Within r2SCAN, NaAlO2 [Fd-3m] is found to have a magnetic moment per atom of 0.00 μB per atom.
CoTeO4 [P21/c] was studied in HSE06, where its magnetic moment per atom equals 0.00 μB per atom.
Within r2SCAN, Ag2AlBS4 [I-4] is found to have a magnetic moment per atom of 0.00 μB per atom.
Within r2SCAN, TiTaSb [I4/mmm] is found to have a magnetic moment per atom of 0.00 μB per atom.
Ge3SiTe4 [Pm-3m] was studied in r2SCAN+rVV10, where its magnetic moment per atom equals 0.00 μB per atom.
Zn3BeSe4 [P-43m] was studied in r2SCAN+rVV10, where its magnetic moment per atom equals 0.00 μB per atom.
spinel Cu2GeO4 [I41/amd] was studied in r2SCAN+U, where its magnetic moment per atom equals 0.00 μB per atom.
Within r2SCAN, Pd3Au2Bi [P-3m1] is found to have a magnetic moment per atom of 0.00 μB per atom.
Y3Zr2N4 [C2/m] was studied in r2SCAN, where its magnetic moment per atom equals 0.00 μB per atom.
LiV4O5F7 [P1] was studied in r2SCAN+U (remark: the magnetic order is undecided), where its magnetic moment per atom equals 0.24 μB per atom.
Within r2SCAN+U, Th2S3-type Ti2O3 [Pnma] is found to have a magnetic moment per atom of 0.00 μB per atom.
Within r2SCAN, Ba2HgTeO6 [R-3] is found to have a magnetic moment per atom of 0.00 μB per atom.